DFT results

r2SCAN+rVV10 gives wurtzite GaN with Dy on 4.17% of the cation sites (stress-free, one quasi-random Ga46Dy2N48 cell, uniform polarization reversal through the layered hexagonal structure) a mean displacement of the anion sublattice relative to the cation sublattice of 1.274 Å and an effective charge of an anion over its travel of -2.97 e.